Mo(CH3NCH2)(N(CH3)2)3 adsorbed on Si-terminated Mo3Si(110) by rev-vdW-DF2 -> length of the longest Mo-N bond within the adsorbed species 2.32 Å